{"formula": "lithium yttrium uranium telluride (Li4Y3UTe8)", "sg": "R-3m", "xc": "r2SCAN+rVV10", "tellurium 5p occupation number per atom": 4.8, "VBM-referenced center of mass of the occupied Te 5p partial DOS [eV]": -2.97}
{"formula": "potassium vanadium selenide (KVSe2)", "sg": "R-3m", "xc": "r2SCAN meta-GGA", "potassium 3p occupation number per atom": 6.0, "VBM-referenced center of mass of the occupied K 3p partial DOS [eV]": -14.30, "vanadium 3d occupation number per atom": 3.6, "VBM-referenced center of mass of the occupied V 3d partial DOS [eV]": -1.66, "selenium 4p occupation number per atom": 4.9, "VBM-referenced center of mass of the occupied Se 4p partial DOS [eV]": -2.59}
{"formula": "C18H14N2O4S", "sg": "P-1", "xc": "r2SCAN+rVV10", "carbon 2p occupation number per atom": 2.7, "VBM-referenced center of mass of the occupied C 2p partial DOS [eV]": -4.88, "hydrogen 1s occupation number per atom": 0.7, "VBM-referenced center of mass of the occupied H 1s partial DOS [eV]": -5.96, "oxygen 2p occupation number per atom": 4.7, "VBM-referenced center of mass of the occupied O 2p partial DOS [eV]": -3.49}
{"formula": "L12 LaPd3", "sg": "Pm-3m", "xc": "r2SCAN meta-GGA", "lanthanum 5d occupation number per atom": 2.2, "normalized first moment of the occupied La 5d projected density of states about EF [eV]": -2.99, "lanthanum 4f occupation number per atom": 0.3, "normalized first moment of the occupied La 4f projected density of states about EF [eV]": -2.47, "palladium 4d occupation number per atom": 9.3, "normalized first moment of the occupied Pd 4d projected density of states about EF [eV]": -2.71}
{"formula": "CaGeN2", "sg": "Pna21", "xc": "r2SCAN meta-GGA", "germanium 4s occupation number per atom": 1.0, "VBM-referenced center of mass of the occupied Ge 4s partial DOS [eV]": -10.11, "germanium 4p occupation number per atom": 1.3, "VBM-referenced center of mass of the occupied Ge 4p partial DOS [eV]": -3.58, "nitrogen 2p occupation number per atom": 4.5, "VBM-referenced center of mass of the occupied N 2p partial DOS [eV]": -1.84}
{"formula": "hafnium nickel arsenide (Hf2Ni9As)", "sg": "P4/mmm", "xc": "r2SCAN meta-GGA", "arsenic 4p occupation number per atom": 3.8, "normalized first moment of the occupied As 4p projected density of states about EF [eV]": -5.74}
{"formula": "lutetium iron silicide (Lu2Fe3Si5)", "sg": "P4/mnc", "xc": "r2SCAN meta-GGA", "lutetium 5d occupation number per atom": 2.6, "normalized first moment of the occupied Lu 5d projected density of states about EF [eV]": -3.40, "lutetium 4f occupation number per atom": 14, "normalized first moment of the occupied Lu 4f projected density of states about EF [eV]": -4.62, "iron 3d occupation number per atom": 7.1, "normalized first moment of the occupied Fe 3d projected density of states about EF [eV]": -1.91}
{"formula": "BaVOF4", "sg": "Pca21", "xc": "r2SCAN+U", "barium 5p occupation number per atom": 6.0, "VBM-referenced center of mass of the occupied Ba 5p partial DOS [eV]": -10.95, "vanadium 3d occupation number per atom": 2.8, "VBM-referenced center of mass of the occupied V 3d partial DOS [eV]": -3.66, "oxygen 2p occupation number per atom": 4.8, "VBM-referenced center of mass of the occupied O 2p partial DOS [eV]": -3.67}